At the r2SCAN meta-GGA level, self-trapped holes (peroxide, charge state +2) in amorphous Ga-Zn-O (Ga:Zn = 1:1) (charge +2, as a peroxide ion, with O bonded to Zn at 2.04 Å, Zn at 2.06 Å, Zn at 2.11 Å, and O bonded to Zn at 1.96 Å, Zn at 2.06 Å) (remark: a learned potential made the glass; the holes would rather be in the valence band) shows a O-O bond length of 1.496 Å, a highest harmonic wavenumber of the defect's atoms, with the host held of 838 cm-1 and a mean Bader charge of that O of -0.70 e. At the rev-vdW-DF2//r2SCAN+rVV10 level, BiCl3 adsorbate on a hydroxylated α-Al2O3(0001) surface with a bridging OH coverage of 15.3 per nm² (associative (non-dissociative) adsorption at 0.73 nm⁻²) (remark: not checked against measurements) shows an adsorption energy (negative if bound) of -1.92 eV.